Calculations on CaZn2N2 (#164) with PBE0 yield a heat of formation of -0.41 eV atom⁻¹.